Calculated properties

1. YAu2GaAl (space group P4/nmm, No. 129), +0.8% biaxial strain parallel to (001): PBEsol (remark: doubtful) elastic strain energy 0.796 meV per atom
2. VTaSi (space group I4/mmm, No. 139): r2SCAN atomic volume 16 Å3/atom
3. MgPb3Sn2Se6 (space group P3m1, No. 156), +1% [11-20] uniaxial strain: PBEsol elastic strain energy 0.467 meV per atom, longitudinal stress in uniaxial tension (+) or compression (−) 0.585 GPa
4. Fe3Zn (space group R-3m): PET-OMat-S (machine-learned potential) ΔHf 0.1 eV/atom